Computed values

formula & space group & case & functional & remark & result \\
\hline
gas-phase electron-impact dissociative ionization e + CH3CHF → C2H3F⁺ + H + 2e & - & parent molecule: 1-fluoroethyl radical & r²SCAN-D4//ωB97X-D3(BJ) & not checked against measurements & thermochemical threshold energy at 0 K 11.72 eV \\
gas-phase ion-pair formation e⁻ + AlH2(OSiMe3) → AlH2⁺ + OSiMe3⁻ + e⁻ & - & - & ωB97M-V//ωB97X-D3(BJ) & not checked against measurements & thermochemical threshold energy at 0 K 9.90 eV \\
SiOCH, modeled as methylated amorphous SiO2 with 2.8 Si-CH3 and 1.4 OH per nm² & - & reaction O-H* + MoCp2H2 → O-MoH(C5H5)2* + H2 (MoCp2H2 = bis(cyclopentadienyl)dihydridomolybdenum), 1.45 nm² cell, gas at 10 Pa & transition-state theory on ωB97M-V//r²SCAN+rVV10 & r2SCAN+rVV10 missed its lab check on sticking probabilities; one patch of a glass that a learned potential made; the slab may have a lower form; with estimated vibrations & log10 of the net rate per site in s⁻¹, ignoring competing reactions (150 °C) -14.0; log10 of the net rate per site in s⁻¹, ignoring competing reactions (250 °C) -11.5; log10 of the net rate per site in s⁻¹, ignoring competing reactions (350 °C) -9.8; log10 of the net rate per site in s⁻¹, ignoring competing reactions (450 °C) -8.5 \\
amorphous InGaZnO4 (cooled at 3 K/ps) & - & O atom (bonded to 1 In, 1 Ga and 1 Zn; 3.10 Å from the defect) at an O vacancy holding one H (charge -1; as H on metal; the missing O was bonded to 2 In and 1 Zn; nearest metals In at 1.8 Å, In at 1.8 Å, Zn at 2.0 Å, Ga at 3.0 Å and Ga at 3.4 Å) & DFT-r2SCAN & such values missed their lab check; a learned potential made the glass; metals trap two of the electrons, and in HSE06 such forms are almost never as stable as charge +1 & quadrupole coupling C_Q of ¹⁷O 4.06 MHz; field-gradient asymmetry η 0.73 \\
Co(Me-amd) adsorbed on Si-terminated CoSi2(111) & - & Me-amd: N,N'-dimethylacetamidinate & rev-vdW-DF2 & - & net Bader charge on the adsorbate -0.67 e; work function change on adsorption (one adsorbate per 1.12 nm²) -1.39 eV; highest harmonic wavenumber of the adsorbate 3086 cm-1 \\
Cu_Zr in a-Ni50Zr50 & - & mean over sites & DFT-r2SCAN & not checked against measurements; a learned potential made the glass; only 2 sites gave a value & substitution energy (against bulk Cu and bulk Zr) 0.42 eV \\
amorphous In-Ga-Zn-O (In:Ga:Zn = 4:2:3) & - & O atom (bonded to 3 In and 1 Zn; 3.36 Å from the defect) at interstitial H (charge +1; as a hydroxyl; nearest metals In at 2.6 Å, In at 2.6 Å, In at 2.7 Å, Ga at 2.8 Å and In at 3.0 Å) & LAK on r²SCAN geometries & such values missed their lab check; a learned potential made the glass & quadrupole coupling C_Q of ¹⁷O -2.28 MHz \\
an isolated pair of neutral Ir and Bi atoms & - & lowest electronic state found, relative to the separate atoms & scalar-relativistic ωB97M-V & not checked against measurements; lacks spin-orbit coupling, which matters here & interaction energy (2 Å apart) 0.946 eV; interaction energy (2.2 Å apart) -1.454 eV; interaction energy (2.4 Å apart) -2.156 eV \\
cubic gallium(III) arsenide & - & W on the Ga site (W(Ga)), charge +1, 2 unpaired electrons, no free-carrier scattering & r²SCAN + T-matrix and Boltzmann transport & this method missed its lab check on dopants that give free carriers; the defect's scattering is probably a little low; leaves out scattering by the defect's spin or reorientation & threshold defect concentration (lowering the lattice thermal conductivity at 300 K by 10%) 1.3e+19 cm⁻³; threshold defect concentration (lowering the lattice thermal conductivity at 300 K by 50%) 1.8e+20 cm⁻³ \\
amorphous In-Zn oxide (In:Zn = 1:3) & - & In atom (bonded to 5 O and 1 H; to 6 O without the defect; 1.87 Å from the defect) at an O vacancy holding one H (charge +1; as H on metal; the missing O was bonded to 3 In and 1 Zn; nearest metals Zn at 2.0 Å, In at 2.1 Å, In at 2.2 Å, In at 2.7 Å and Zn at 2.8 Å) & DFT-r2SCAN & such values missed their lab check, which had only other elements; a learned potential made the glass & quadrupole coupling C_Q of ¹¹⁵In -216 MHz; field-gradient asymmetry η 0.57 \\
α-PbO2-type TiO2 with 1 In for Ti and 1 V for Ti in 8 formula units & - & lowest arrangement found, stress-free, space group P1 & r²SCAN+rVV10 & not checked against measurements; the α-PbO2-type cell's phonons weren't tested & mean bond length of Ti 1.934 Å; effective coordination number of Ti 5.3; mean bond length of V 1.789 Å; effective coordination number of V 4.3; mean bond length of In 2.126 Å; effective coordination number of In 5.9 \\
aqueous half-reaction [Ir(OH)2(H2O)4]²⁺ + H⁺ + e⁻ ⇌ [Ir(OH)(H2O)5]²⁺ & - & - & ωB97M-V/SMD//B3LYP-D4 with 12 explicit outer waters & the method's mean absolute error on like measurements is 0.19 V & standard reduction potential vs SHE 1.29 V \\
reaction Al(CH3)3* → Al(CH3)2* + CH3* on Al/Ni-terminated NiAl(110) precovered with 7.5 CH3 per nm² & - & 0.94 nm² cell & RPBE//rev-vdW-DF2 & the barrier may be too high, as the path starts above the reactants' lowest state; the saddle has no imaginary mode on a rigid slab & energy of the transition state relative to the gas-phase reactant 2.35 eV \\
amorphous In-Ga-Zn-O (In:Ga:Zn = 1:2:1) & - & O atom (bonded to 2 Ga and 1 Zn at 1.84 to 1.98 Å), defect-free, quenched sample 2 & HSE06 on r²SCAN geometries & such values missed their lab check; a learned potential made the glass & quadrupole coupling C_Q of ¹⁷O 5.44 MHz \\
bare Ru(0001) surface & - & reaction Ru(EtCp)(NC4H4) → Ru(EtCp)* + NC4H4* (Ru(EtCp)(NC4H4) = (ethylcyclopentadienyl)(pyrrolyl)ruthenium) at a full inhibitor layer of aniline (bound by aniline → C6H6N* + ½ H2; 1.9 per nm²), less one molecule per cell,, 1.57 nm² cell, gas at 10 Pa & transition-state theory on rev-vdW-DF2//r²SCAN+rVV10 & not checked against measurements; the product can fall back, so it assumes a further step that takes 1 s; with estimated vibrations & log10 of the net rate per site in s⁻¹, ignoring competing reactions (150 °C) -7.5; log10 of the net rate per site in s⁻¹, ignoring competing reactions (250 °C) -5.9; log10 of the net rate per site in s⁻¹, ignoring competing reactions (350 °C) -4.9 \\
the reaction HCHO* → HCO* + H* on Ir(111) precovered with 1.9 (MeCp) per nm² & - & 1.61 nm² cell & rev-vdW-DF2 & this method missed its lab check on clean surfaces' barriers; any barrier to entering the layer is left out; the saddle is mainly another motion than the bond's breaking & energy of the transition state relative to the gas-phase reactant -0.85 eV \\
an N vacancy near the interface of Si3N4 on Si(001) & - & 2.4 Å into the amorphous Si3N4 from interface 1, at a site bonded to 3 Si & DFT-HSE06 & one site in one model; one charge is only metastable; includes a wider rearrangement of the stack; not converged with the cell's size; this method missed its lab check; includes rebonding & mass-weighted displacement ΔQ between the charge states (+1/0) 22.5 amu^½ Å \\
Sb in place of one N atom in the top plane of the TiN(100) surface & - & Sb relaxes off the site & r²SCAN+rVV10 on rescaled rev-vdW-DF2 geometries & the same calculation in rev-vdW-DF2 missed its lab check on pure metals & substitution energy (Sb taken from gaseous SbH3 minus 3/2 H2, N returned to gaseous NH3 minus 3/2 H2) -0.80 eV \\
(0001)-oriented β-Si3N4 with 6.0 NH2 and 6.0 NH surface species per nm² & - & band of the twist of CH2 bonded to C and N (3 modes per cell) at the reacting site after the step N-H* + Hf(NEtMe)4 → N-Hf(NEtMe)3* + HNEtMe, 1.5 nm² cell & rev-vdW-DF2 & not checked against measurements; the product may have lower forms & infrared intensity (per cell, field normal to the surface) 2.7 km/mol \\
cassiterite (stannic oxide) & - & Hf on the Sn site (Hf(Sn)), neutral, 1e20 defects/cm³, averaged over directions & PBEsol (partly with r²SCAN force constants) + T-matrix and Boltzmann transport & the same calculation in r2SCAN missed its lab check & lattice thermal conductivity at 300 K (free paths limited by boundaries to 20 nm) 9.92 W/(m K); lattice thermal conductivity at 300 K (free paths limited by boundaries to 100 nm) 17.4 W/(m K); lattice thermal conductivity at 300 K (free paths limited by boundaries to 1000 nm) 25.8 W/(m K) \\
gas-phase reaction SnH3(NiPr2) → SnH3(NHiPr) + propene & - & - & CCSD(T)//PBE0-D3(BJ) & not checked against measurements & activation enthalpy at 298 K (one step) 254.6 kJ/mol \\
Li2In & Cmcm & r2SCAN structure, axes c < a < b & r²SCAN + Boltzmann transport with a constant mean free path & this method missed its lab check & ordinary weak-field Hall coefficient at 295 K (negative if electron-like) (field along a) 3.49 ×10⁻¹⁰ m³/C; ordinary weak-field Hall coefficient at 295 K (negative if electron-like) (field along b) 2.11 ×10⁻¹⁰ m³/C; ordinary weak-field Hall coefficient at 295 K (negative if electron-like) (field along c) 2.14 ×10⁻¹⁰ m³/C; ordinary weak-field Hall coefficient at 295 K (negative if electron-like) (averaged over directions) 2.58 ×10⁻¹⁰ m³/C \\
non-polar orthorhombic (Pbcn) HfO2 with uncompensated vacancies on 1.56% of the O sites & - & clamped to the polar phase's (001) plane at -2% biaxial strain, in its own lowest orientation, Hf32O63 cell & HSE06 on r²SCAN+rVV10 geometries & not checked against measurements & theoretical band gap (counting any defect levels) 2.90 eV \\
a free-standing (111) film of 2 cation layers cut from polar orthorhombic (Pca21) HfO2 & - & polar axis c, with 4 H2O taken up on each face per 45 Å² cell & r²SCAN on r²SCAN+rVV10 geometries & not checked against measurements; some molecules are loosely bound and turn easily; sensitive to the arrangement of H & vacuum level at the polarization's positive face minus that at its negative face -0.39 eV \\
Rh adatom on a free-standing graphene monolayer with one missing C atom & - & - & r²SCAN+rVV10 & this method missed its lab check & binding energy (at its deepest site, against the free atom, positive if bound) 8.13 eV; energy relative to the free atom (at the transition state for passing through) -4.35 eV; energy relative to bulk Rh (at its deepest site) -2.34 eV; energy relative to bulk Rh (at the transition state for passing through) 1.43 eV; energy relative to an adatom on the pristine sheet (at its deepest site) -6.73 eV; energy relative to an adatom on the pristine sheet (at the transition state for passing through) -2.96 eV \\
gaseous AsCl2(OtBu) & - & name: (tert-butoxy)dichloroarsine & r²SCAN-D4//ωB97X-D3(BJ) & not checked against measurements; the ion is at best metastable & adiabatic ionization energy 9.26 eV \\
bare Rh(111) & - & reacted AsH3 (split into As (on Rh) and 3 × H (on Rh)), coverage 1.01 per nm² & r²SCAN on r²SCAN+rVV10 geometries & other products may be lower & work function with the adsorbate 5.10 eV \\
gaseous TiCl3(OEt) & - & name: trichloro(ethoxo)titanium & binary-encounter-Bethe (BEB) theory on Hartree-Fock orbitals with an ωB97M-V threshold & not checked against measurements; Hartree-Fock's electronic state may differ from DFT's & electron-impact ionization rate coefficient (Maxwellian electrons, kT = 2 eV) 2e-16 m³/s; electron-impact ionization rate coefficient (Maxwellian electrons, kT = 3 eV) 2.3e-15 m³/s; electron-impact ionization rate coefficient (Maxwellian electrons, kT = 5 eV) 1.9e-14 m³/s; electron-impact ionization rate coefficient (Maxwellian electrons, kT = 10 eV) 1.1e-13 m³/s \\
an intermediate of the gas-phase oxidative addition RhCp(CO) + CH4 → RhH(CH3)Cp(CO) & - & singlet, with both the old and the new bonds & PBE0-D3(BJ)//ωB97X-D3(BJ) & not checked against measurements & enthalpy at 298 K relative to the separated reactants -50.0 kJ/mol \\
bis(1-dimethylamino-2-methyl-2-propoxo)germanium adsorbed on bare Cu(111) & - & coverage 0.67 per nm², intact & r²SCAN+rVV10 & - & shortest bond from adsorbate Ge to surface Cu 2.33 Å; shortest bond from adsorbate O to surface Cu 2.31 Å; largest change in Ge-N bond length on adsorption -0.123 Å; largest change in Ge-O bond length on adsorption -0.066 Å; largest change in C-H bond length on adsorption 0.031 Å \\
Pca21-phase HfO2 doped with 6.25% La and 3.12% Si (cation-site basis) and containing 1.56% compensating O vacancies (O-site basis) & - & stress-free, one quasi-random Hf29La2SiO63 cell, single domain, axis 1 the long one and 3 along the polarization as counted from fluorite & DFT-r2SCAN & not checked against measurements; a more distorted form of the stress-free polar phase is lower & piezoelectric constant e33 -1.15 C/m²; piezoelectric constant e31 -1.65 C/m²; piezoelectric constant e32 -1.24 C/m²; piezoelectric constant e15 -0.20 C/m²; piezoelectric constant e24 0.65 C/m² \\
Pt2Al3 & P-3m1 & random distribution of Pt on the Al sublattice, 6.0 per 100 lattice sites, or 10% of the Al sites & r²SCAN on PBEsol geometries & - & density of states at the Fermi level 0.28 states/(eV atom) \\